Computed values

At the LAK on r2SCAN geometries level, an In atom (bonded to 5 O at 2.02 to 2.30 Å) in amorphous 2:2:1 indium-gallium-zinc oxide (defect-free quenched configuration #3) (remark: such values missed their lab check, which had only other elements; a learned potential made the glass) shows an indium-115 quadrupolar coupling C_Q of -243 MHz.
At the HSE06 on r2SCAN geometries level, an In atom (bonded to 5 O at 2.09 to 2.39 Å) in amorphous 1:2:1 indium-gallium-zinc oxide (defect-free quenched configuration #2) (remark: such values missed their lab check, which had only other elements; a learned potential made the glass) shows an indium-115 quadrupolar coupling C_Q of -224 MHz.
According to DFT-r2SCAN, an In atom (bonded to 6 O at 2.13 to 2.36 Å) in amorphous InGaZnO4 generated with a cooling rate of 270 K/ps (defect-free quenched configuration #7) (remark: such values missed their lab check, which had only other elements; a learned potential made the glass) has an indium-115 quadrupolar coupling C_Q of -198 MHz and an asymmetry parameter of the nuclear quadrupole interaction of 0.68.
According to HSE06 on r2SCAN geometries, an In atom (with a share of the trapped electrons; neighbours O at 2.13, 2.17 and 2.30 Å; nearest metal Ga at 2.59 Å; 5.25 Å from the defect) at an O vacancy holding one H (charge -1; as H on metal; the missing O was bonded to 2 In and 1 Ga; nearest metals In at 2.0 Å, In at 2.3 Å, Ga at 2.4 Å, Ga at 3.0 Å and Zn at 3.5 Å) in amorphous In-Ga-Zn oxide (In:Ga:Zn = 3:1:2) (remark: such values missed their lab check, which had only other elements; a learned potential made the glass; metals trap two of the electrons, and in HSE06 such forms are almost never as stable as charge +1) has an indium-115 quadrupolar coupling C_Q of -432 MHz and an asymmetry parameter of the nuclear quadrupole interaction of 0.59.